Calculated properties

rev-vdW-DF2 run on surface-bound OSiO on silicon-terminated tetragonal MoSi₂(112) (remark: the surface itself rearranges) finished: shortest interfacial O–Si bond, adsorbate O to surface Si = 1.79 angstrom, shortest interfacial Si–Mo bond, adsorbate Si to surface Mo = 2.34 angstrom, d_min(Si_ads-Si_surf) = 2.49 angstrom, max. O-Si bond length (adsorbate) = 1.66 angstrom
vdW-DF2 run on adsorbed HCOOH on clean Pnma NiSi(010), with b the shortest cell edge, molecular adsorption, coverage 0.89 nm⁻² (remark: the thin slab distorts; the surface is metastable, as it has a lower form) finished: closest bonding distance of adsorbate O to surface Si = 1.71 angstrom
r²SCAN+rVV10 run on O3 adsorbed on Si0.5Ge0.5(100)-(2×1), with one Cl on each dimer atom, coverage 0.82 per nm², intact (remark: one random arrangement of the alloy; at best metastable, as a reacted form is lower in r2SCAN+rVV10; a bond of the surface opens) finished: closest bonding distance of adsorbate O to surface Si = 1.69 angstrom, largest Δr(O–O) upon adsorption = 0.213 angstrom
r²SCAN+rVV10 run on OH adsorbed on bare α-quartz SiO2(0001), closed by siloxane bridges, coverage 0.70 per nm², intact (remark: a bond of the surface opens) finished: closest bonding distance of adsorbate O to surface Si = 1.61 angstrom, largest change in O-H bond length on adsorption = -0.015 angstrom
rev-vdW-DF2 run on CO2 adsorbed on Si-terminated CoSi2(111) finished: shortest interfacial O–Si bond, adsorbate O to surface Si = 1.83 angstrom, shortest interfacial C–Co bond, adsorbate C to surface Co = 1.87 angstrom, shortest interfacial C–Si bond, adsorbate C to surface Si = 2.29 angstrom, d(O–C) in the adsorbate = 1.31 angstrom